Compound, Symmetry, System, Theory, Remark, Result
monoclinic Ga4SiO8, "C2/m, #12", "(110) surface, 8.5 Å thin film", HSEsol, doubtful: it includes the strain energy of another functional's geometry, γ_surf 1.42 J/m2
monoclinic Cd5HgS3TeSe2, "Cm, #8", -, PET-OMAD-S (machine-learned potential), -, G_VRH 14.98 GPa; Young's modulus E in the Hill approximation 41.04 GPa; highest Gamma-point phonon wavenumber of the calculated cell 276.1 cm-1; formation energy referenced to the Cm phases of Cd5HgS3Te3 and Cd5HgS3Se3 8.427 meV per atom; VRH Poisson's ratio 0.370; longitudinal sound speed in the polycrystalline material 3.544 km s⁻¹
triclinic AgC2S2O6F6, "P-1, #2", "free-standing 2D crystal, 1L nanosheet", r2SCAN+rVV10, -, WF 7.02 eV
tetragonal Co4Zn, "I4/m, #87", "(110) surface, 3.9 Å thin film", DFT-PBEsol, -, mean density of states in a window of roughly ±0.2 eV centred on EF 1.235 states/eV per atom; spin polarisation in the vicinity of the Fermi level -75.75 %; maximum local spin moment 1.823 Bohr magnetons
rhombohedral Y3In3ZrTe8, "R-3m, #166", "neutral indium antisite on the yttrium site (In_Y), 30-atom host supercell, chemical potentials taken from the elemental phases", MACE-MPA-0 (machine-learned potential), -, ΔEf 3.07 eV
Ag2ClBr, I-42d, -, HSE12s, -, computed VBM–CBM gap 2.82 eV
GdTe2, P4/nmm, -, DFT-PBEsol, -, formation enthalpy -1.27 eV/atom
cubic Mn8CN, "Fm-3m, #225", -, BEEF-vdW, doubtful, cell volume per atom 11.7 A^3/atom
tetragonal ScNi5Al4, "P4/mmm, #123", "(110) surface, 6.1 Å thin film", DFT-r2SCAN, -, mean density of states in a window of roughly ±0.2 eV centred on EF 0.553 states/eV per atom
tetragonal Au3Ag2, "I4/mmm, #139", "neutral silver antisite on the gold site (Ag_Au) (next to 8 Ag and 4 Au), supercell of 25 atoms, under silver-rich conditions", DFT-HSE06, doubtful: it includes the strain energy of another functional's geometry, ΔEf -0.02 eV
zinc blende MgSe, -, "substitutional niobium impurity at the magnesium site (Nb_Mg), sublattice concentration 1/27", DFT-r2SCAN, -, energy of substitution 3.90 eV
hexagonal Ba2Sr3InGa5, "P-6m2, #187", "substitutional lead impurity at the gallium site (Pb_Ga) (3-fold site), sublattice concentration 1/20", vdW-DF3-opt2, doubtful: it includes the strain energy of another functional's geometry, energy of substitution 0.13 eV
trigonal Mg2Ir3Sb, "P-3m1, #164", -, DFT-PBEsol, -, cell volume per atom 15.3 A^3/atom
Lu2ZrO5, -, "(001) film, about 11 Å thick (on the ordered crystal's own axes), with Sc for the outermost Lu", MS1, -, electron affinity 1.37 eV
tetragonal Ti3Pt5, "P4/mmm, #123", -, DFT-PBEsol, -, mean density of states in a window of roughly ±0.4 eV centred on EF 0.576 states/eV per atom
Ba2Mg3Al, R-3m, "Pb substituting for Al, 1 in 4", DFT-HSE06, -, mean density of states in a window of roughly ±0.4 eV centred on EF 0.640 states/eV per atom
Ta3Mo5, Im-3m, "neutral Mo vacancy (next to 8 Mo), 32-atom cell", DFT-r2SCAN, -, average nearest-neighbor outward relaxation at the defect site -0.011 Å; largest displacement of a host atom 0.011 Å
Ag4Al7, P1, -, mBEEF, -, mean density of states in a window of roughly ±0.4 eV centred on EF 0.297 states/eV per atom
orthorhombic W3MoGeSi7, "Imm2, #44", "neutral tungsten monovacancy (V_W) (next to 2 Ge and 8 Si), 36-atom host supercell, chemical potentials taken from the elemental phases", DFT-HSE06, doubtful: it includes the strain energy of another functional's geometry, ΔEf 3.21 eV
orthorhombic Hf2TaMoSi2, "Pmn21, #31", "(100) surface, 7.0 Å thin film", r2SCAN+SOC, -, mean density of states in a window of roughly ±0.2 eV centred on EF 0.584 states/eV per atom
tetragonal Mg4Au3Ga, "P4/mmm, #123", "(110) surface, 11.6 Å thin film", OFR2, doubtful: it includes the strain energy of another functional's geometry, γ_surf 0.86 J/m2
trigonal Yb2CN2O2, "P-3m1, #164", "substitutional silicon impurity at the carbon site (Si_C), sublattice concentration 1/4", DFT-HSE06, -, energy of substitution 1.91 eV
alpha-PbO2-type GeO2, "Pbcn, #60", "substitutional cobalt impurity at the germanium site (Co_Ge), sublattice concentration 1/8", GAM, doubtful: it includes the strain energy of another functional's geometry, energy of substitution 3.67 eV
hexagonal Zr5Sn3Si, "P63/mcm, #193", "neutral silicon antisite on the tin site (Si_Sn), 36-atom host supercell", rMS-RPBEl, -, mean density of states in a window of roughly ±0.4 eV centred on EF 0.578 states/eV per atom